YInSe3 (#161) / DFT (PBEsol) / CBM effective mass 0.24 mₑ
PtAg3 (#221), iron substituting for silver, 16.7% Fe / rMS-RPBEl / DOS near E_F (about ±0.4 eV) 0.422 states/eV per atom / spin polarization near E_F -37.40 % / net spin magnetization integrated over the cell 3.597 Bohr magnetons / maximum site-projected spin moment 3.227 Bohr magnetons
ZrPtNi2Pd2 (#44) / DFT (PBEsol) / cell volume per atom 14.2 Å³ per atom
Mg2CdZn2Se5 (#1), neutral magnesium vacancy (site 2 of 2), 30-atom cell / DD-r2SCANH (remark: doubtful: the moment doesn't fit the electron count, so bands are partly filled on this k-mesh) / calculated width of the largest electronic gap close to E_F 1.783 eV / calculated highest occupied to lowest unoccupied eigenvalue gap 0.000 eV / net spin magnetization integrated over the cell 1.5 Bohr magnetons / maximum site-projected spin moment 0.365 Bohr magnetons
wolframite-type scandium orthoniobate, (010) slab, 5.7 Å film / SevenNet-l3i5 (machine-learned potential) (remark: doubtful: the cells may differ in a second way, such as a distortion that only some of them made, so their differences needn't come from the stated change) / surface energy per unit area 0.66 J/m²
SnHgS2 (#164), (11-20) slab, 5.4 Å film / PET-OMAD-S (machine-learned potential) / surface energy per unit area 0.47 J/m²
In5AlPSb5 (#1), neutral oxygen interstitial, 36-atom cell, from the pure elements / PBEsol+D3(BJ) (remark: doubtful: it includes the strain energy of another functional's geometry) / E_f -2.45 eV
TaNb2Mo3 (Cmmm), (010) surface, 6.9 Å film / r2SCAN meta-GGA / DOS near E_F (about ±0.2 eV) 0.942 states/eV per atom
TiRu3RhAl3 (P4mm), Mn substituting for Ti, 1 in 4 / DFT (PBEsol) / DOS near E_F (about ±0.4 eV) 0.600 states/eV per atom / spin polarization near E_F 10.74 % / net spin magnetization integrated over the cell 2.888 Bohr magnetons / maximum site-projected spin moment 2.899 Bohr magnetons
MgZn2O3 (#164), silver substituting for zinc (site 2 of 2), 1 in 16 / r2SCAN meta-GGA / lattice parameter a 3.014 Å / unit-cell parameter c 14.80 Å / ⟨d_NN⟩ (dopant site, 6-fold coordination) 2.263 Å / atomic volume change ΔΩ/Ω_0 1.261 %
Ru2Ir2CuAl3 (#166), (10-10) slab, 6.1 Å film / DFT (PBEsol) / DOS near E_F (about ±0.2 eV) 1.006 states/eV per atom
MgBeCdSe3 (Cc) / mTASK / hole conductivity effective mass (directional harmonic mean) 0.676 mₑ